Computed values

DFT (r2SCAN) gives a (100) film of BaInP (about 8 Å thick (on the ordered crystal's own axes)) (remark: doubtful) a density of states within about 0.2 eV of the Fermi level of 0.331 states/eV per atom.

PET-OMAD-S (machine-learned potential) gives a neutral interstitial hydrogen atom in Cd₆S₅Se (space group P2/m) (48-atom cell, from the pure elements) a formation energy of 0.50 eV.

WC gives Rb substituting for Sr (5-fold site) in Sr3Sn2O7 (space group Cmcm) (1 in 6) a net spin moment of the cell of 0.994 μB and a largest spin moment on one atom of 0.137 μB.

hybrid DFT (HSE06) gives a neutral C-on-S antisite in Hf4C3S (space group R-3m) (32-atom cell) a density of states within about 0.4 eV of the Fermi level of 0.181 states/eV per atom.

DFT (r2SCAN) predicts that a sulfur-on-tellurium substitution in Ti₅Te₄ (space group I4/m) (1 in 12) has a density of states within about 0.4 eV of the Fermi level of 0.825 states/eV per atom.

HSE03 gives the (110) surface of In₃Te (space group P4/mmm) (11.1 Å film) (remark: doubtful: it includes the strain energy of another functional's geometry) a surface energy of 0.25 J/m2.

DFT (LDA) predicts that an ultrathin sheet of MoVS₄ (space group Cm) (1 layer) has a work function of 6.23 eV.

DFT (LDA) gives the (100) surface of CaInO₂Cl (space group C2/m) (21.6 Å film) (remark: doubtful: it includes the strain energy of another functional's geometry) a surface energy of 0.91 J/m2.

DFT (PBEsol) predicts that Pb substituting for Ga in Li2InGaS4 (space group I-4) (1 in 4) has a calculated widest gap near the Fermi level of 0.934 eV and a calculated gap between filled and empty levels of 0.000 eV.

DFT (r2SCAN) gives Pd substituting for Ag in ScAgGa (space group P-6m2) (25% Pd) a density of states within about 0.4 eV of the Fermi level of 0.547 states/eV per atom.

DFT (r2SCAN) gives ScHfZnIn (space group P4mm) a density of states within about 0.4 eV of the Fermi level of 0.687 states/eV per atom.

DFT (PBEsol) gives Ca6IrAg5 (space group Cmmm) a density of states within about 0.4 eV of the Fermi level of 0.560 states/eV per atom.

hybrid DFT (HSE06) gives the (110) surface of Rh₂NiAl (space group Fm-3m) (10.4 Å film) a density of states within about 0.2 eV of the Fermi level of 0.238 states/eV per atom, a spin polarisation near the Fermi level of -18.15 % and a largest spin moment on one atom of 1.362 μB.

hybrid DFT (HSE06) gives Li substituting for Zn in CdZn2Te3 (space group Cm) (1 in 10) a calculated widest gap near the Fermi level of 1.952 eV and a calculated gap between filled and empty levels of 0.000 eV.

v2-sregTM gives a film with its surfaces parallel to the (110) planes of ZrAuZn₂ (about 9 Å thick) (remark: doubtful) a density of states within about 0.2 eV of the Fermi level of 0.471 states/eV per atom.

PET-OMAD-S (machine-learned potential) gives the (010) surface of Ba₂PtAuAl₄ (space group Amm2) (10.7 Å film) a surface energy of 1.01 J/m2.

PET-MAD-S 1.6 (machine-learned potential) predicts that the (010) surface of SrAu₂SnSe₄ (space group I222) (7.9 Å film) has a surface energy of 0.26 J/m2.

PET-OMat-S (machine-learned potential) predicts that TiV6Mo5 (space group Cmmm) has a formation energy of -0.09 eV/atom.

DFT (PBEsol) gives a zirconium-on-titanium substitution (site 1 of 5) in Ti₅Ta₃N₄ (space group P4mm) (1 in 20) a substitution energy of 0.60 eV.

r2SCAN+rVV10 predicts that a ruthenium-on-platinum substitution in sudovikovite (platinum(IV) selenide) (1 in 9) has a density of states within about 0.4 eV of the Fermi level of 0.280 states/eV per atom.

DFT (r2SCAN) predicts that a mercury-on-indium substitution in AuIn₂ (space group Fm-3m) (1 in 16) has a lattice constant a of 6.571 Å, a mean distance from the doped site to its 4 nearest neighbours of 2.901 Å and a change in volume per atom of 0.248 %.

evGW0@r2SCAN predicts that Na₄H₈InBO₈Cl₂ (space group P-4m2) has a calculated band gap of 7.26 eV.

r2SCAN-L predicts that Zn₃Si₂GeP₆ (space group C2) has a mean electron effective mass of 0.23 m_e.

hybrid DFT (HSE06) gives the (11-20) surface of IrB (iridium monoboride) (space group P-6m2) (13.6 Å film) (remark: doubtful: it includes the strain energy of another functional's geometry) a surface energy of 2.36 J/m2.

DFT (r2SCAN) gives TiNb₂Si₃Ge₃ (space group C2) a transverse speed of sound in a polycrystal of 4.458 km/s and an elastic Debye temperature of 590.4 K.

HISS predicts that Sr4CaZn (space group P4/mmm) has a volume of 46.3 Å³/atom.

DFT (r2SCAN) gives the (110) surface of ZrFeRhGa (space group F-43m) (4.3 Å film) a surface energy of 1.59 J/m2.

DFT (r2SCAN) predicts that an aluminum-on-iron substitution (site 6 of 6) in Fe₁₁Co (space group P-6m2) (2.27% Al) has a lattice constant a of 2.537 Å, a lattice constant c of 26.11 Å and a change in volume per atom of 22.85 %.

hybrid DFT (HSE06) gives Ba₅S₄Te (space group Immm) a calculated band gap of 2.57 eV.

DFT (r2SCAN) predicts that the (11-20) surface of InSnBi (space group P3m1) (8.5 Å film) (remark: doubtful) has a density of states within about 0.2 eV of the Fermi level of 0.477 states/eV per atom.

r2SCAN+rVV10 predicts that Br substituting for O (site 3 of 3) in Ba2LaRuO6 (space group P-1) (1 in 18) (remark: not the ground state) has a substitution energy of 2.71 eV.

OFR2 predicts that a neutral B interstitial in Ta4Co3 (space group P6/mmm) (28-atom cell) has a density of states within about 0.4 eV of the Fermi level of 0.906 states/eV per atom.